## Sr3Pt3Cu (space group C2/m)
r²SCAN results
per-atom electron population of the occupied Pt(5d) states: 9.5
centre of gravity of the occupied Pt 5d states with respect to the Fermi energy: -2.62 eV
per-atom electron population of the occupied Cu(3d) states: 9.8
centre of gravity of the occupied Cu 3d states with respect to the Fermi energy: -2.74 eV

## O4 Te1 Zn1 (space group C2/c, no. 15)
r²SCAN results
enthalpy of formation: -1.17 eV atom⁻¹

## Al1 S6 Sn4 (space group Cc, no. 9)
HSE06 results
largest absolute integrated magnetization in any Sn atomic sphere: 0.15 μB
largest absolute integrated magnetization in any S atomic sphere: 0.14 μB

## Gd2 H4 Se1 (space group R-3m, no. 166)
r2SCAN shifted to the HSE06 gap results
n(0): 2.63
clamped-ion dielectric permittivity ε(∞): 6.90
refractive index at a wavelength of 589 nm: 2.85
static electronic birefringence: 0.092
double refraction for 589 nm light: 0.173
direct absorption onset at α = 1 μm⁻¹: 2.56 eV

## F1 K5 La4 O16 Si4 (space group I-4, no. 82)
r²SCAN results
valence-band hole effective mass within the ab plane: 20 m0
hole mass parallel to the c-axis: 5.7 m0

## Al1 Ga2 Ni3 (space group P-3m1, no. 164)
r²SCAN results
remark: metallic, and in good metals electrons carry most of the heat
carrier thermal conductivity at 300 K according to the Wiedemann–Franz law: 86 W/mK
bulk/shear modulus ratio: 2.92
longitudinal acoustic velocity: 5.68 km s⁻¹
transverse elastic wave velocity v<sub>t</sub>: 2.75 km s⁻¹
average sound speed v<sub>avg</sub>: 3.10 km s⁻¹
Debye temperature (Θ<sub>D</sub>): 404 K
minimum lattice thermal conductivity κ<sub>min</sub>: 1.2 W/mK

## C11H15N3O7 (space group P-1)
r2SCAN+rVV10 results
per-atom electron population of the occupied N(2p) states: 2.5
occupied N 2p band center relative to the valence band maximum: -7.25 eV

## Ba5 O2 Sb2 (space group C2/m, no. 12)
r2SCAN+SOC results
bandgap (r2SCAN, SOC included): 1.29 eV

## Ga2 I6 Zr1 (space group R-3, no. 148)
r2SCAN+rVV10 shifted to the HSE06 gap results
n(0): 2.70
clamped-ion dielectric permittivity ε(∞): 7.28
refractive index at a wavelength of 589 nm: 3.03
static electronic birefringence: 0.468
double refraction for 589 nm light: 0.786
direct absorption onset at α = 1 μm⁻¹: 1.72 eV

## Sr2LaWO6 (space group P-1)
r2SCAN+U results
enthalpy of formation: -3.04 eV atom⁻¹

## Ag5 Al2 (space group Immm, no. 71)
r²SCAN results
ε<sub>2</sub>^inter(0.5 eV): 58
ε<sub>2</sub>^inter(0.75 eV): 59
ε<sub>2</sub>^inter(1 eV): 45
ε<sub>2</sub>^inter(1.25 eV): 31
ε<sub>2</sub>^inter(1.5 eV): 25
ε<sub>2</sub>^inter(2 eV): 17

## Er2 K3 Pm1 Te6 (space group C2/m, no. 12)
r2SCAN+rVV10 results
volume per atom: 35.0 A^3/atom